GGA-PBEsol run on hexagonal C40 titanium disilicide, (0001) face, slab thickness = 4.4 Å finished: vacuum work function = 4.1 eV [measured: TiSi2 (Fddd): work function 3.95 eV]
PET-OMat-S (machine-learned potential) run on MgPbGeSnSe4 [Imma, orthorhombic] finished: atomic volume = 26 Å³/atom
HSE06+D3(BJ) run on ScSbSe2Te [P1, triclinic], lead-on-antimony substitution (Pb_{Sb}) (next to 6 Se), on 1 of 6 sublattice sites finished: calculated max. energy gap near EF = 0.282 eV, calculated highest occupied to lowest unoccupied eigenvalue gap = 0.000 eV
HSE run on Ca3SiO [Imma, orthorhombic] (remark: doubtful: it includes the strain energy of another functional's geometry) finished: E_form = -1.5 eV atom⁻¹